Computed values

Calculations on Mg3Rh3Ga (Cmmm) with r2SCAN yield a magnetic moment of 0.00 μB per atom.
Calculations on (C6H13N2)(H2AsO4)·H2O (P-1) with r²SCAN+rVV10 yield a magnetic moment of 0.00 μB per atom.
With r2SCAN, we obtain for Ag2HgSiSeS3 (Pc) a magnetic moment of 0.00 μB per atom.
With r2SCAN, we obtain for 2H-AgInO2 (P63/mmc) a magnetic moment of 0.00 μB per atom.
Calculations on ZrP2 (Pnma) with r2SCAN yield a magnetic moment of 0.00 μB per atom.
Calculations on Ga2MoO6 (P42/mnm) with r2SCAN yield a magnetic moment of 0.00 μB per atom.
Calculations on Ba2ZrO3 (Immm) with r2SCAN yield a magnetic moment of 0.00 μB per atom.
Calculations on DyCr4Al8 (I4/mmm) with LDA (remark: 4f moments left out) yield a magnetic moment of 0.00 μB per atom.
With r²SCAN+U, we obtain for Ba8Cr7SbF40 (P1) (remark: the magnetic order is undecided) a magnetic moment of 0.05 μB per atom.
Calculations on Ta3B4 (Immm) with r2SCAN yield a magnetic moment of 0.00 μB per atom.
With r2SCAN, we obtain for Ba2Zn4SnSi3 (P4mm) a magnetic moment of 0.00 μB per atom.
Calculations on SrLaMgSbO6 (Pc) with r2SCAN yield a magnetic moment of 0.00 μB per atom.
Calculations on ScAl7N8 (Cm) with r2SCAN yield a magnetic moment of 0.00 μB per atom.
With r²SCAN+rVV10, we obtain for L-SbOF a magnetic moment of 0.00 μB per atom.
With r²SCAN+rVV10, we obtain for Fe3(SO4)4·14H2O (P-1) (remark: the magnetic order is undecided) a magnetic moment of 0.22 μB per atom.
Calculations on Ca3InP3 (Pnma) with r2SCAN yield a magnetic moment of 0.00 μB per atom.